Simulation summary

compound & system & theory & remark & distance from the attacked C to the double bond's other C [Å] & d(C–Cl) between the attacked atom and the Cl from the molecule [Å] & distance between the Cl of the molecule and the transferred H [Å] & distance from the double bond's other C to the transferred H [Å] \\
\hline
a-C:H with 36 at.% H (modeled as C$_{96}$H$_{54}$) & reaction C=C + HCl → C(Cl)-CH of one molecule with one C=C bond, at one 1.32 Å bond picked as typical, with the attacked C bonded to 3 C, and the double bond's other C to 3 C at angles of 116° and 126° to the bond, in the product & r2SCAN+rVV10 & the glass is a bond-switching model & 1.53 & 1.91 & 2.18 & 1.08 \\